First-principles data

HSE06 (partly with r2SCAN force constants) + T-matrix and Boltzmann transport predicts that an iron interstitial in α-Al2O3 (defect charge +3, spin moment 1 μ_B, 1×10²⁰ defects per cm³, phonon-electron scattering not included) (remark: the same calculation in r2SCAN missed its lab check on dopants that give free carriers; the defect's scattering is probably a little low; leaves out scattering by the defect's spin or reorientation) has a mean phonon-defect scattering rate (2 THz) of 3.0 ns⁻¹, a mean phonon-defect scattering rate (3 THz) of 16 ns⁻¹, a mean phonon-defect scattering rate (4 THz) of 55 ns⁻¹, a mean phonon-defect scattering rate (6 THz) of 320 ns⁻¹, a mean phonon-defect scattering rate (8 THz) of 230 ns⁻¹ and a mean phonon-defect scattering rate (12 THz) of 250 ns⁻¹. DD-PBE0 on HSE06 geometries gives the complex formed by iron at the gallium position and oxygen at the nitrogen position in wurtzite GaN (P63mc) (charge +1, spin 5/2, about Cs symmetry, nucleus: N with 1 Fe at 1.94 Å and 3 Ga at 1.95 to 1.96 Å, 1.94 Å from the atom with the most spin) an isotropic ¹⁴N hyperfine coupling a of 4.80 MHz, an axial ¹⁴N hyperfine coupling b (A∥ = a + 2b) of 0.98 MHz, a quadrupole coupling eQVzz/h of ¹⁴N of -0.60 MHz and a net spin on the atom (in its Voronoi cell) of 0.193 electrons. HSE06 gives the complex formed by tin at the indium position and zinc at the indium position in c-In2O3 (charge +1, spin 1/2, on the In site with 6 O at a mean 2.19 Å and the In site with 6 O at a mean 2.19 Å, about C1 symmetry, nucleus: O with 4 In at 2.15 to 2.29 Å, 2.66 Å from the atom with the most spin) (remark: a lower, rearranged state exists) a net p spin on the atom (in its PAW sphere) of 0.080 electrons. r2SCAN on HSE06 geometries predicts that the complex formed by substitutional aluminum and substitutional selenium in diamond cubic Si (charge 0, spin 1/2, about C3v symmetry, nucleus: Si with 4 Si at 2.35 to 2.36 Å, 5.81 Å from the atom with the most spin, mean of 6 alike) (remark: probably depends on the cell's size; the isotropic part lacks core polarization) has an isotropic ²⁹Si hyperfine coupling a of -18.6 MHz and an axial ²⁹Si hyperfine coupling b (A∥ = a + 2b) of -0.58 MHz. r2SCAN with half a core hole gives an O atom (of a hydroxyl; neighbours Ga at 1.89 Å (which has 4 O), Ga at 1.90 Å (4 O); H at 0.991 Å; 0.99 Å from the defect) at interstitial H (charge +1; as a hydroxyl; nearest metals Ga at 2.4 Å, Ga at 2.5 Å, Ga at 2.7 Å, Ga at 3.1 Å and Ga at 3.4 Å) in amorphous Ga-Zn oxide (Ga:Zn = 5:1) (1 eV broadening, energy scale calibrated to ZnO's measured peak) (remark: such values missed their lab check; a learned potential made the glass; includes a lasting rearrangement of the glass) an onset of the O K-edge absorption (where the cross-section reaches 0.25 Mb) of 534.56 eV, a centroid of the O K-edge absorption (over 528 to 548 eV) of 540.59 eV, a peak energy of the O K-edge absorption (1st of 3 peaks) of 536.4 eV, a peak energy of the O K-edge absorption (2nd of 3 peaks) of 539.7 eV and a peak energy of the O K-edge absorption (3rd of 3 peaks) of 543.7 eV. r²SCAN gives a Ga vacancy decorated with 3 H atoms near the Al2O3/GaN(0001) interface (in the GaN, 3.4 Å away from interface 1 with Al2O3, gallium face (0001)) (remark: one site in one model; shallow levels aren't counted; includes a wider rearrangement of the stack) a stable charge across the gap of GaN of 0.00 e. ωB97M-V/SMD//B3LYP-D4 predicts that the fourth intermediate in the aqueous cleavage of the Si-N bond of Si(NH2)F2-N(SiH3)2 (a cluster model of silicon nitride) by HO2⁻ (keeping its O-O bond) (3 further explicit waters, etchant at 1 mol/L, associative path; at this point: adduct) has a Si-N Wiberg bond order (bond to the leaving group) of 0.60, an intrinsic atomic orbital charge on the central Si of 1.82 e and an intrinsic atomic orbital charge on the leaving N of -1.31 e. PBE0-D3(BJ)/SMD//B3LYP-D4 gives the aqueous oxidation of the Si-P bond of SiH2(OH)-PH2 (a cluster model of phosphorus-doped silicon) by H2SO5 (1 mol dm⁻³ preassociated etchant, 3 further water molecules treated explicitly, oxidation in more than one elementary step) (remark: this method missed its lab check) a Gibbs energy of the reactant complex relative to the separated reactants (25 °C) of 12.3 kJ/mol, a Gibbs energy of the first transition state relative to the separated reactants (P-O forms, O-O breaks and H transfer, 25 °C) of 65.0 kJ/mol, a Gibbs energy of the first intermediate relative to the separated reactants (with the bond whole after the oxidant has split, 25 °C) of -317.1 kJ/mol, a Gibbs energy of the second intermediate relative to the separated reactants (with the bond whole after the oxidant has split, 25 °C) of -334.1 kJ/mol, a Gibbs energy of the third transition state relative to the separated reactants (Si-O forms and H transfer, 25 °C) of -318.2 kJ/mol and a Gibbs energy of the third intermediate relative to the separated reactants (adduct after the oxidant has split, 25 °C) of -337.7 kJ/mol. HSE06 on r2SCAN geometries gives an In atom (bonded to 5 O; to 6 O without the defect; 2.77 Å from the defect) at an O vacancy (charge +2; the missing O was bonded to 2 In, 1 Ga and 1 Zn; nearest metals In at 2.3 Å, Zn at 2.5 Å, Ga at 2.8 Å, In at 2.8 Å and Ga at 3.0 Å) in non-crystalline In–Ga–Zn oxide with [In]:[Ga]:[Zn] = 1:1:2 (remark: such values missed their lab check, which had only other elements; a learned potential made the glass) a quadrupole coupling C_Q of ¹¹⁵In of 388 MHz. harmonic transition-state theory on r2SCAN+rVV10//rev-vdW-DF2 gives the reaction Ru(dmbd)(CO)3* → Ru(CH3C(CH2)C(CH2)CH2)(CO)3* + H* on Ru(10-15) precovered with 5.9 CO per nm² (1.69 nm² cell, dmbd: 2,3-dimethylbutadiene) (remark: the same calculation in rev-vdW-DF2 missed its lab check on clean surfaces' barriers; any barrier to entering the layer is left out; may be too fast, as any rise to the separated fragments isn't counted) a log10 of the reaction probability per collision from the gas (300 °C, if the layer doesn't block it) of 0.0. harmonic transition-state theory on r2SCAN+rVV10//rev-vdW-DF2 predicts that the reaction Hf(NH)Br4* + H* → Hf(NH)Br3* + HBr* on the Hf/N-terminated HfN(100) surface (remark: the same calculation in rev-vdW-DF2 missed its lab check on barriers; a much lower path may exist; the path's real top is probably higher; only an estimate, as no saddle converged; a reactant or product has no intact minimum) has a log10 of the forward rate constant in s⁻¹ (200 °C, per site at unit coverages) of -15.2, a log10 of the forward rate constant in s⁻¹ (300 °C, per site at unit coverages) of -10.2 and a log10 of the forward rate constant in s⁻¹ (400 °C, per site at unit coverages) of -6.7. PBEsol ΔSCF on r2SCAN+rVV10 geometries predicts that a C atom (bonded to H, 2 C and Zr; one of 5 alike) of intact adsorbed ZrCp(NMe2)3 on bare (001) surface of C54-TiSi2 (θ = 0.64 nm⁻²) (remark: its lab check passed, but had no case like this; the thin slab distorts; the surface is metastable, as it has a lower form; at best metastable, as a reacted form is lower; a charge-transfer final state, so the main line may lie higher) has a core-level C 1s binding energy (from the Fermi level, calibrated to one measured line) of 285.28 eV. HSE06 predicts that calcium at the zirconium position in baddeleyite (ZrO2) (charge -1, spin 1/2, about C1 symmetry, nucleus: Zr with 7 O at 2.04 to 2.24 Å, 2.12 Å from the atom with the most spin) (remark: this charge is never the stable one) has a quadrupole coupling eQVzz/h of ⁹¹Zr of -10.1 MHz, a field-gradient asymmetry η of 0.78, a net spin on the atom (in its Voronoi cell) of -0.015 electrons, a net s spin on the atom (in its PAW sphere) of -0.003 electrons, a net p spin on the atom (in its PAW sphere) of -0.001 electrons and a net d spin on the atom (in its PAW sphere) of -0.013 electrons. r2SCAN-D4//ωB97X-D3(BJ) gives the insertion SiHCl3(g) + GeH2(g) → GeH3SiCl3(g) (remark: the same calculation in ωB97M-V missed its lab check on activation energies; a lower saddle may exist) an activation enthalpy at 298 K (from separated reactants, singlet path) of -37.6 kJ/mol. r2SCAN on r2SCAN+rVV10 geometries gives a surface O atom (bonded to 4 Zn; 0.2 Å below the adsorbate-free surface's top heavy atom) beside reacted SiH2I2 (split into H2ISi (on O and Zn) and I (on Zn)) on clean wz-ZnO(10-10) surface (θ = 0.75 nm⁻²) (remark: other products may be lower) a Bader charge of O (ground state) of -1.27 e and a Bader charge of O (with the core hole, counting its charge) of -0.80 e. r²SCAN gives the Mg_Mo-C_i pair in Mo (Im-3m) (2.24 Å pair in a 108-site cell, 4 host atoms common to both first shells, C–Mo coordination number 5) (remark: not checked against measurements; the interaction reaches far, so further shells and periodic images may matter) a binding energy (positive if they attract) of 0.173 eV. r2SCAN+rVV10 predicts that a short-circuited Ni(001)/PbZr0.5Ti0.5O3(001)/Ni(001) capacitor with a tetragonal P4mm film (thickness 17 cation planes, PbO termination, alloy modelled as an ordered structure, fcc Ni electrodes lattice-matched to the film, single-domain) (remark: not checked against measurements; an interface reacted) has an out-of-plane polarization in the film's middle as a share of the bulk's of 100 %. DD-PBE0 on HSE06 geometries gives Al on Ge's site next to S on Ge's site in diamond-cubic Ge (Fd-3m) (at the measured lattice, charge 0, spin 1/2, about C3v symmetry, nucleus: Ge with 3 Ge at 2.45 to 2.46 Å and 1 S at 2.51 Å, with the most spin, mean of 3 alike) (remark: the cell is far too small for this state; sensitive to the k-mesh) a net spin on the atom (in its Voronoi cell) of 0.100 electrons. rev-vdW-DF2//r2SCAN+rVV10 gives the reaction O(g) → O(surface) on initially clean Nb(110) after adsorption of 26.1 O atoms per nm² (periodic surface cell, 0.92 nm² in area) (remark: r2SCAN+rVV10 missed its lab check; a rebuilt layer, which a real surface needn't reach) a mean reaction energy (from zero up to this coverage) of -7.51 eV. B3LYP-D4/C-PCM with 12 explicit outer waters predicts that Mg(C6H5O2)(H2O)4⁺ (aq) (octahedral, singlet, ligand bound by 1 phenolic O and 1 phenolic OH, protonated at coordinated phenolic O; ligand, in any protonation state: catecholate) has a mean bond length from Mg to the ligand's phenolic O of 2.057 Å, a mean bond length from Mg to the ligand's phenolic OH of 2.109 Å, a mean bond length from Mg to water of 2.106 Å, a number of hydrogen bonds donated to the outer waters of 9 and a number of hydrogen bonds accepted from the outer waters of 5. PBEsol gives Mo migration in bulk fcc Ir (remark: the same calculation in r2SCAN missed its lab check) an energy of the substitutional Mo above the most stable state of Mo there of 0.00 eV and an energy of the pair of substitutional Mo and a vacancy on Ir sites above the most stable state of Mo there of 1.84 eV. HSE06 gives interstitial C next to interstitial O in 4H-SiC (P63mc) (net spin 1 μB at charge +1 and 0 μB at charge 0) a mass-weighted displacement ΔQ between the charge states (+1/0) of 2.05 amu^½ Å and a largest displacement of an atom between the charge states (+1/0) of 0.41 Å. r2SCAN+rVV10 gives the reaction Si-H + NH3 → Si-NH2 + H2 of one molecule with one Si-H bond in hydrogenated silicon-rich silicon nitride (SRN, a-SiN:H, H atomic fraction 13%) represented by Si52N56H16 (mean from a sample of 3 typical bonds) (remark: this method missed its lab check on reaction energies; the glass is a bond-switching model) a reaction energy (from the free gas and the empty glass, with the by-product removed to the gas, negative if favourable) of -0.41 eV. r2SCAN+rVV10//rev-vdW-DF2 gives SiH2Cl2(ads) → SiH2Cl(ads) + Cl(ads) on Si-terminated NiSi2(111) at an Cl precoverage of 8.7 nm⁻² (slab area 1.15 × 10⁻¹⁴ cm² per cell) (remark: the same calculation in rev-vdW-DF2 missed its lab check on clean surfaces' barriers; the surface itself rearranges; the layer rearranges into a higher form than its reference, and a lower one may exist; the barrier may be too high, as the path starts above the reactants' lowest state) a reverse activation barrier from the separately adsorbed products of 1.53 eV. rev-vdW-DF2 gives the decomposition of surface-bound SiH2I2 to surface-bound SiHI2 and H on Si-terminated PtSi(011) (b < a < c) bearing an F precoverage of 5.1 per nm² (slab area 1.58 × 10⁻¹⁴ cm² per cell) (remark: this method missed its lab check on clean surfaces' barriers; it may split as it lands) an activation barrier from the adsorbed reactant of 0.45 eV. r²SCAN gives N on Si's site with added H near the interface of HfO2 on Si(001) (1.8 Å into the Si from interface 1, the upper (001) face of Si against HfO2) (remark: one site in one model; one charge is only metastable; the passivant doesn't stay bonded at the defect; includes a wider rearrangement of the stack; its depth differs with its charge; the same calculation in HSE06 missed its lab check) a transition level above valence band of Si (+2/0) of -1.71 eV, a transition level above valence band of Si (+1/0) of -3.26 eV and a transition level above valence band of Si (0/-1) of 1.94 eV. r²SCAN predicts that an O atom (bonded to 2 Ga and 1 Zn; 3.15 Å from the defect) at an O vacancy with one H 3.5 Å away (charge -1; as H on metal; the missing O was bonded to 1 In and 3 Zn; the metals nearest to the vacant site are In at 1.6 Å, In at 1.8 Å, Zn at 2.0 Å, Zn at 3.6 Å and In at 3.9 Å) in non-crystalline InGaZnO4 formed by cooling at 270 kelvin per picosecond (remark: not checked against measurements; a learned potential made the glass; metals trap two of the electrons, and in HSE06 such forms are almost never as stable as charge +1; includes a lasting rearrangement of the glass; without the cell's charged background, about 0.2 eV higher per unit of positive charge; with the core hole its sign may differ) has an initial-state O 1s binding-energy shift (relative to its element's mean in the defect-free film) of 0.33 eV and an initial-state O 1s binding-energy shift (relative to the same atom without the defect) of 0.12 eV. r²SCAN gives an In atom (with a share of the trapped electrons; neighbours O at 2.14, 2.20 and 2.27 Å; nearest metal In at 2.84 Å; 3.62 Å from the defect) at interstitial H (charge -1; as a hydroxyl; nearest metals Zn at 2.5 Å, In at 2.7 Å, In at 2.8 Å, In at 3.0 Å and Zn at 3.1 Å) in non-crystalline In–Ga–Zn oxide with [In]:[Ga]:[Zn] = 2:1:2 (remark: not checked against measurements; a learned potential made the glass; metals trap two of the electrons, and in HSE06 such forms are almost never as stable as charge +1; includes a lasting rearrangement of the glass; without the cell's charged background, about 0.2 eV higher per unit of positive charge; with the core hole its sign may differ) an initial-state In 1s binding-energy shift (relative to its element's mean in the defect-free film) of 0.48 eV and an initial-state In 1s binding-energy shift (relative to the same atom without the defect) of 0.34 eV. r²SCAN predicts that an O atom (bonded to 1 In and 2 Ga; 2.72 Å from the defect) at an O vacancy holding one H (charge -1; as H on metal; the missing O was bonded to 1 In and 2 Ga; nearest metals Ga at 1.6 Å, Ga at 1.6 Å, In at 2.3 Å, In at 3.4 Å and Ga at 3.6 Å) in non-crystalline In-Ga oxide of metal composition In:Ga = 1:1 (remark: such values missed their lab check; a learned potential made the glass; metals trap two of the electrons, and in HSE06 such forms are almost never as stable as charge +1) has a quadrupole coupling C_Q of ¹⁷O of 6.11 MHz and a field-gradient asymmetry η of 0.50. PBEsol predicts that a single Mn adatom on bare InAs(110) (remark: the same calculation in r2SCAN+rVV10 missed its lab check on metal adatoms; the adatom is metastable, as it's lower once it enters or rearranges the surface) has an adsorption energy from the free atom (negative if bound) of -2.659 eV. r2SCAN with half a core hole predicts that an O atom (of a hydroxyl; neighbours Ga at 1.91 Å (which has 4 O), Zn at 2.19 Å (4 O), In at 2.37 Å (6 O); H at 0.989 Å; 0.99 Å from the defect) at interstitial H (charge +1; as a hydroxyl; nearest metals Ga at 2.3 Å, Zn at 2.3 Å, Ga at 2.4 Å, Ga at 2.5 Å and In at 2.8 Å) in non-crystalline In–Ga–Zn oxide with [In]:[Ga]:[Zn] = 1:4:1 (broadening of 1 eV, energy axis shifted so the ZnO peak matches experiment) (remark: such values missed their lab check; a learned potential made the glass) has an onset of the O K-edge absorption (where the cross-section reaches 0.25 Mb) of 533.99 eV, a centroid of the O K-edge absorption (over 528 to 548 eV) of 540.27 eV, a peak energy of the O K-edge absorption (1st of 2 peaks) of 537.2 eV and a peak energy of the O K-edge absorption (2nd of 2 peaks) of 539.9 eV. r²SCAN gives V2AlC (P63/mmc) (MAX-phase structure, in shear on (10-10) along [-12-10], other stresses relaxed) a volume change (at 21% shear strain) of 1.1 %, a volume change (at 24.5% shear strain) of 1.1 %, a volume change (at 26.2% shear strain) of 1.0 % and a volume change (at 28% shear strain) of 0.9 %.